{"compound": "monoclinic U2SbAsSe2", "space_group": "P21/m, #11", "method": "DFT (PBEsol)", "net magnetic moment μ [μ_B/atom]": 0.81}
{"compound": "Pt2AuAg8", "space_group": "C2/m", "method": "r2SCAN meta-GGA", "volume per atom [Å^3/atom]": 16.8}
{"compound": "tetragonal Sr2MgRhO6", "space_group": "I4/m, #87", "system": "(100) face, 11.0 Å thin film", "method": "DFT (PBEsol)", "remark": "not the ground state; doubtful", "DOS within ~0.2 eV of E_F [states/eV per atom]": 0.438, "spin polarization near the Fermi level [%]": 6.84, "largest on-site spin moment [μ_B]": 1.016}
{"compound": "Cu3AsSe4", "space_group": "I-42m", "system": "W substituting for Cu (site 2 of 2), 1 in 12", "method": "AM05", "remark": "doubtful: it includes the strain energy of another functional's geometry", "ΔE_sub [eV]": 1.27}
{"compound": "Mg4Rh8AlSi3", "space_group": "Pm-3m", "method": "DFT (PBEsol)", "volume per atom [Å^3/atom]": 13.2}
{"compound": "rhombohedral Na2MnTeO6", "space_group": "R3, #146", "system": "substitutional F impurity at the O site (3-fold site), 1/24 substitution", "method": "r2SCAN meta-GGA", "total magnetic moment per cell [μ_B]": 13, "largest on-site spin moment [μ_B]": 3.425}
{"compound": "monoclinic Au8In", "space_group": "C2/m, #12", "system": "(100) face, 4.3 Å thin film", "method": "HSE12s", "remark": "doubtful", "DOS within ~0.2 eV of E_F [states/eV per atom]": 0.232}
{"compound": "rhombohedral calcium ruthenium trioxide", "space_group": "R-3c, #167", "system": "(11-20) face, 8.2 Å thin film", "method": "DFT (PBEsol)", "average nearest-neighbor distance [Å]": 2.003, "vertical distance between the film's topmost and bottommost nuclei [Å]": 7.474, "shortest interatomic distance [Å]": 1.857}
{"compound": "hexagonal Ti4InGeN2", "space_group": "P-6m2, #187", "method": "PET-OMAD-S (machine-learned potential)", "volume per atom [Å^3/atom]": 13.2}
{"compound": "tetragonal YOs2Si2", "space_group": "I4/mmm, #139", "method": "WC", "DOS within ~0.4 eV of E_F [states/eV per atom]": 0.547}
{"compound": "trigonal InAlAs2", "space_group": "P3m1, #156", "system": "(11-20) face, 8.3 Å thin film", "method": "HSE06 hybrid DFT", "average nearest-neighbor distance [Å]": 2.481, "vertical distance between the film's topmost and bottommost nuclei [Å]": 6.960, "shortest interatomic distance [Å]": 2.415}
{"compound": "PtAu5Zn2", "space_group": "Pm", "system": "close pair", "method": "r2SCAN+SOC", "DOS within ~0.4 eV of E_F [states/eV per atom]": 0.330}
{"compound": "monoclinic FrNa2LiCu2P2", "space_group": "C2/m, #12", "method": "HSE06 hybrid DFT", "volume per atom [Å^3/atom]": 24.8}
{"compound": "fluorite-type PtSn2", "space_group": "Fm-3m", "system": "(311) surface, 5.8 Å film", "method": "DFT (PBEsol)", "γ_surf [J/m^2]": 0.91}
{"compound": "monoclinic copper germanium sulphide", "space_group": "Cm, #8", "system": "substitutional Pd impurity at the Ge site, 1/5 substitution", "method": "HSE06 hybrid DFT", "DOS within ~0.4 eV of E_F [states/eV per atom]": 0.149}
{"compound": "monoclinic YAg8Al4", "space_group": "C2/m, #12", "method": "r2SCAN meta-GGA", "DOS within ~0.4 eV of E_F [states/eV per atom]": 0.317}
{"compound": "monoclinic Pd4Ni2Si5Ge3", "space_group": "Cm, #8", "method": "DFT (PBEsol)", "DOS within ~0.4 eV of E_F [states/eV per atom]": 0.337}
{"compound": "rhombohedral molybdenum diboride", "system": "substitutional Cd impurity at the Mo site, 1/8 substitution", "method": "HSE06 hybrid DFT", "DOS within ~0.4 eV of E_F [states/eV per atom]": 0.186}
{"compound": "FePt2Ni8", "system": "slab cut parallel to the (100) plane, roughly 12 angstroms thick, using the ordered phase's crystallographic axes, outermost platinum atoms replaced by manganese", "method": "HSE06 hybrid DFT", "DOS within ~0.2 eV of E_F [states/eV per atom]": 0.233, "spin polarization near the Fermi level [%]": -4.00, "largest on-site spin moment [μ_B]": 4.222}
{"compound": "tetragonal Sc2Pd2Ag", "space_group": "P4/mbm, #127", "system": "neutral missing Sc atom, 30-atom host supercell, chemical potentials taken from the elemental phases", "method": "r2SCAN meta-GGA", "remark": "doubtful", "formation energy E_f [eV]": 2.43}
{"compound": "rhombohedral HgAsP", "space_group": "R3m, #160", "system": "(11-20) face, 10.2 Å thin film", "method": "HSE06 hybrid DFT", "computed direct gap E_g,dir [eV]": 0.604}
{"compound": "trigonal CsTlTe", "space_group": "P3m1, #156", "system": "(11-20) face, 14.9 Å thin film", "method": "r2SCAN+SOC", "γ_surf [J/m^2]": 0.13}
{"compound": "Rh3Pt", "space_group": "Pm-3m", "system": "neutral Pt vacancy, 32-atom cell", "method": "DFT (PBEsol)", "DOS within ~0.4 eV of E_F [states/eV per atom]": 1.489}
{"compound": "monoclinic Ba4GeBr4", "space_group": "C2/m, #12", "system": "(110) face, 13.5 Å thin film", "method": "HISS+SOC", "computed bandgap energy [eV]": 1.02}
{"compound": "tetragonal LaRhAsO", "space_group": "P4/nmm, #129", "system": "substitutional Si impurity at the As site, 1/8 substitution", "method": "DFT (PBEsol)", "DOS within ~0.4 eV of E_F [states/eV per atom]": 0.414}
{"compound": "monoclinic PtSTe", "space_group": "C2/m, #12", "system": "neutral Pt on the S site, 36-atom host supercell, chemical potentials taken from the elemental phases", "method": "r2SCAN+D3(BJ)-ATM", "remark": "doubtful: it includes the strain energy of another functional's geometry", "formation energy E_f [eV]": 0.62}
{"compound": "monoclinic CaAuBiSe3", "space_group": "P21/m, #11", "system": "(010) face, 8.1 Å thin film", "method": "GW (G0W0 from PBEsol)", "computed bandgap energy [eV]": 2.12}
{"compound": "tetragonal Co4PdSe8", "space_group": "I-4m2, #119", "system": "substitutional Zn impurity at the Co site, 1/8 substitution", "method": "r2SCAN meta-GGA", "cell length a [Å]": 7.101, "unit-cell parameter c [Å]": 10.06, "mean dopant–neighbour distance over the 6 closest atoms [Å]": 2.577, "relative change in volume per atom [%]": 2.169}
{"compound": "L12 TiIr3", "method": "r2SCAN meta-GGA", "cell length a [Å]": 3.857, "density [g cm⁻³]": 18.07, "average nearest-neighbor distance [Å]": 2.728, "mean interatomic distance between iridium and its 12 nearest neighbouring atoms [Å]": 2.728, "experimental value": "a = 3.847 Å (L1_2)"}
{"compound": "rhombohedral Fe2CoNi", "space_group": "R3m, #160", "method": "HSE06 hybrid DFT", "net magnetic moment μ [μ_B/atom]": 2.16}
{"compound": "D019 MoCo3", "space_group": "P63/mmc, #194", "system": "substitutional W impurity at the Mo site, 1/6 substitution", "method": "r2SCAN meta-GGA", "cell length a [Å]": 5.048, "unit-cell parameter c [Å]": 4.113, "mean dopant–neighbour distance over the 12 closest atoms [Å]": 2.532, "relative change in volume per atom [%]": 0.036}
{"compound": "cubic YRuGa3", "space_group": "Pm-3m, #221", "system": "substitutional Ge impurity at the Ga site (14-fold site), 1/18 substitution", "method": "r2SCAN meta-GGA", "ΔE_sub [eV]": -0.29}